Simulation summary

crystal; case; theory; remark; NQCC C_Q for ¹⁷O [MHz]
low-density amorphous structure of InGaZnO4 at 5.53 grams per cubic centimetre; "O atom (bonded to 2 In and 1 Zn; 3.53 Å from the defect) at an O vacancy (charge +2; the missing O was bonded to 2 In and 2 Ga; nearest metals In at 2.3 Å, Ga at 2.5 Å, In at 2.6 Å, Ga at 3.0 Å and Ga at 3.3 Å)"; HSE06 on r2SCAN geometries; "such values missed their lab check; a learned potential made the glass"; 5.69